When TiS2 (C6, P-3m1) is measured, the optical gap is 0.7 eV (298 K, Ti1+xS2, x near 0).
Q: What does rSCAN give for TiS2 [Pbcn]?
A: The computed band gap is 0.57 eV.

Q: What does HSE12 give for Nb3CoAl3Ga2 [P-62m] (remark: doubtful: the cell isn't fully relaxed)?
A: The computed band gap is 0.00 eV.

Q: What does PBEsol give for Ba2LuO3Br [P4/nmm]?
A: The computed band gap is 3.19 eV.

Q: What does vdW-DF-cx give for ordered SrNiSi2.5Ge0.5 [Amm2] (pressurized to 4 GPa)?
A: The computed band gap is 0.00 eV.